First-principles data

rev-vdW-DF2 run on the reaction Ru(acac)3* → Ru(CH3C(O)CHC(CH2)O)(acac)2* + H* on Ru(0001) precovered with 5.7 CO per nm², 1.59 nm² cell, acac: acetylacetonate (remark: this method missed its lab check on clean surfaces' barriers; any barrier to entering the layer is left out) finished: apparent activation energy relative to the gas-phase reactant = -2.80 eV
r2SCAN+rVV10//rev-vdW-DF2 run on surface reaction (CH3)2NNH2_ads → CH3N(CH2)NH2_ads + H_ads on Mo(110) with 5.3 × 10¹⁴ cm⁻² of preadsorbed I, 1.12 nm² surface supercell (remark: the same calculation in rev-vdW-DF2 missed its lab check on clean surfaces' barriers; the barrier may be too high, as the path starts above the reactants' lowest state; any barrier to entering the layer is left out) finished: apparent activation energy relative to the gas-phase reactant = -0.19 eV